Calculated properties

- trigonal gallium selenide (space group P-3m1): DD-RSH-CAM with spin-orbit coupling calculated band-gap energy 2.06 eV [measured: GaSe (layered): band gap = 2.05 eV]
- tetragonal PbMo2O6 (space group P4/mmm): r2SCAN, from the optical spectrum free-carrier plasma energy 4.24 eV
- orthorhombic MoNiB2 (space group Amm2): r²SCAN theoretical density 7.91 g cm⁻³, cohesive energy Ec 5.98 eV per atom, density of states at the Fermi level 0.437 per eV per atom
- tetragonal Sr2ScO3F (space group I4mm): r²SCAN theoretical density 4.57 g cm⁻³, energy relative to competing phases 22 meV/atom, cohesive energy Ec 5.99 eV per atom